| Compound | Symmetry | Case | Functional | Remark | Result |
|---|---|---|---|---|---|
| MgBe7Ge8As4P12 | P1 | - | r2SCANh | - | atomic volume 18.5 Å³/atom |
| Bi3SbTe6 | P21/m, monoclinic | - | DFT-HSE06 | - | theoretical Eg^dir 1.01 eV; theoretical fundamental gap including spin–orbit effects 0.55 eV |
| Mn-Pd-Tl compound Mn2Pd9Tl | P4/mmm, tetragonal | - | DFT-r2SCAN | - | G 48 GPa; Young's modulus 130 GPa |
| PZT 60/40 (Pb5Zr3Ti2O15) | Cm, monoclinic | substitutional cobalt impurity at the titanium site (CoTi) | r2SCAN, against HSE06's band edges | - | defect donor level below the conduction band edge 3.27 eV; acceptor ionisation energy (EA − EV) 1.01 eV; energy separation between the deepest defect level and the nearest band edge 1.91 eV; defect emission peak energy 2.07 eV; classical capture barrier 1.37 eV |
| sillenite Bi12GeO20 | - | aluminum in an interstitial position (Al(i)) | the study of a defect (r2SCAN, against HSE06's band edges) | - | E_f(defect) at EF = (EV + EC)/2 for the most favorable chemical potentials 2.36 eV; ΔEf of the interstitial (EF at mid-gap, μ of the pure element) -2.72 eV |
| rubidium zinc sulfide Rb2Zn3S4 | Ibam, orthorhombic | (001) surface plane | DFT-r2SCAN | may be polar | surface energy γ 1.08 J/m² |
| hafnium niobium antimonide HfNbSb | I4/mmm, tetragonal | (001) surface plane | RPA, on RPBE's structures | - | RPA adsorption energy of CO -0.87 eV |
| platinum thallium silicide Pt5TlSi | P4/mmm, tetragonal | (111) surface plane | DFT-r2SCAN | perhaps lowered by a distortion | surface energy γ 1.43 J/m² |